monoclinic Hf2Nb3CN4 (Cm, monoclinic), +4.5% shear strain between [001] and [010] / optB88-vdW / density of electronic states g(E) within roughly 0.2 eV on either side of the Fermi level: 0.357 states/eV per atom
rhombohedral Ti4VC5 (R-3m, rhombohedral) / PET-OMat-S (machine-learned potential) / frequency of the lowest Γ-point optical mode (negative values denote imaginary frequencies): 135.7 1/cm